Computed values

HSE06 hybrid DFT predicts that Li_{Ga}–Sn_{Ga} in wurtzite gallium nitride in P63mc, no. 186 (charge 0, spin 1/2, about C1 symmetry, nucleus: Ga with 4 N at 1.92 to 1.95 Å, 1.95 Å from the atom with the most spin) (remark: the isotropic part lacks core polarization) has a principal ⁶⁹Ga hyperfine value (smallest in size) of -88.8 MHz, a principal ⁶⁹Ga hyperfine value (middle in size) of -95.2 MHz and a principal ⁶⁹Ga hyperfine value (largest in size) of -97.8 MHz.